DFT results

## Nb-W-Ru-Co compound NbWRu2Co2 [Imm2]
DFT-HSE06 results
calculated bandgap: 0.0 eV

## MnFeCoPt [I$\bar{4}$m2, no. 119], fixed MnFeCoNi cell
DFT (LDA) results
calculated bandgap: 0.0 eV

## double perovskite LiLa$_{2}$RuO$_{6}$, +1% uniaxial deformation along [100]
DFT-PBEsol results
calculated bandgap: 0.2 eV

## Mg$_{2}$CdSn$_{3}$O$_{6}$ [Cm, no. 8], +4.5% [100]/[010] shear strain
r2SCANh results
calculated bandgap: 2.5 eV

## HfZrCN [P4mm]
HSE12s results
calculated bandgap: 0.0 eV

## Sc$_{2}$InGa$_{2}$N$_{5}$ [P1, no. 1]
DFT-HSE06 results
calculated bandgap: 3.2 eV

## CH$_{3}$F$_{2}$NOS [P$\bar{1}$, no. 2], (100) in-plane biaxial strain of +1%
HISS results
calculated bandgap: 7.9 eV

## Zn4Cu3 [I4/mmm]
DFT-PBEsol results
calculated bandgap: 0.0 eV

## C$_{5}$H$_{12}$O$_{4}$ [I$\bar{4}$, no. 82], P = 4 GPa
HSE06+D3 results
calculated bandgap: 7.0 eV

## TaCo [Pmma, no. 51]
SCAN+rVV10 results
calculated bandgap: 0.0 eV

## Ba4Bi2S [I4/mmm]
PBE0 results
calculated bandgap: 1.5 eV

## NbWCN [P3m1, no. 156]
LAK results
calculated bandgap: 0.0 eV

## La$_{2}$CI$_{2}$ [P$\bar{3}$m1, no. 164]
HSE06+D3(BJ) results
calculated bandgap: 0.9 eV

## SrNiPt$_{3}$S$_{5}$O$_{3}$ [Cm, no. 8]
BLYP results
calculated bandgap: 0.0 eV

## In4BAs3Sb2 [Cm], +2% biaxial strain in the (001) plane, other dimensions held
SG4 results
calculated bandgap: 0.0 eV

## Co$_{4}$Sb$_{4}$SeS$_{3}$ [R3, no. 146]
DFT-r2SCAN results
calculated bandgap: 0.7 eV

## SnZnSe$_{2}$ [P3m1, no. 156]
DFT-HSE06 results
calculated bandgap: 1.0 eV

## AgZn$_{2}$GaS$_{4}$ [Ama2, no. 40]
DFT (LDA) results
remark: doubtful: the gap is so narrow that the bands may be crossed or inverted
calculated bandgap: 0.0 eV

## MgZnW2O8 [P2]
HSE06@PBE results
calculated bandgap: 5.0 eV

## zinc tungstate [I4$_{1}$/a, no. 88]
DFT-PBEsol results
calculated bandgap: 1.8 eV

## ZrFeRhGa [F$\bar{4}$3m, no. 216]
WC results
calculated bandgap: 0.0 eV

## CuCrTe2 [R-3m], at 6 GPa
DFT-HSE06 results
remark: doubtful: it relaxed to a cell whose proportions differ from the given one's by over 8%
calculated bandgap: 0.0 eV

## BaPt2Si [Pmmn]
DFT (LDA) results
calculated bandgap: 0.0 eV

## Ta2SnS6 [P-1]
HSE06+D3(BJ) results
remark: doubtful
calculated bandgap: 0.3 eV

## Al$_{7}$PSb$_{6}$ [I$\bar{4}$m2, no. 119], +1% uniaxial deformation along [100]
DFT-r2SCAN results
calculated bandgap: 1.1 eV

## Sn2ZrSSe5 [P3m1]
DFT-HSE06 results
calculated bandgap: 1.2 eV

## palladium monosilicide [C2/m, no. 12], fixed NiSi cell
DFT-PBEsol results
calculated bandgap: 0.0 eV
measured: unstrained PdSi (B31, Pnma): band gap = 0 eV (a metal, no gap)

## C$_{2}$H$_{9}$N$_{4}$Te$_{4}$P [Cc, no. 9]
HISS results
calculated bandgap: 1.9 eV

## La3CuZrS7 [P63], +1.2% biaxial strain in the (10-10) plane
optPBE-vdW results
calculated bandgap: 2.0 eV

## KNaNb$_{2}$Se$_{6}$ [Cmm2, no. 35]
DFT-PBEsol results
calculated bandgap: 0.0 eV

## C$_{8}$H$_{7}$SbTe$_{2}$ [P2$_{1}$, no. 4]
HSE06+D3(BJ) results
calculated bandgap: 1.1 eV

## ZrNiAs [Cmcm, no. 63], (001) in-plane biaxial strain of +1.6%
DFT (LDA) results
calculated bandgap: 0.0 eV